Task: estimate the HSE06 (relaxed in HSE06) result for interstitial chlorine in amorphous InGaZnO4 quenched at 3 K/ps (form at this site for q = -1: chloride ion, bonds: Cl–In 2.64 Å and Cl–Ga 2.65 Å, E_C − E_F = 0 eV, reference: ½Cl2) (remark: a learned potential made the glass; not checked against measurements; one site in one model).
Answer: formation energy (charge -1) -0.94 eV

Task: estimate the r2SCAN+rVV10//rev-vdW-DF2 result for H atom adsorbed on Rh(111) at an O precoverage of 7.9 nm⁻² (slab area 1.01 × 10⁻¹⁴ cm² per cell) (remark: the same calculation in rev-vdW-DF2 missed its lab check on clean surfaces; the search may have missed a lower arrangement of the layer; the slab's lower magnetic state isn't used).
Answer: formation energy (against H2(g)) -0.32 eV and change in adsorption energy from the clean surface (positive if weaker) 0.32 eV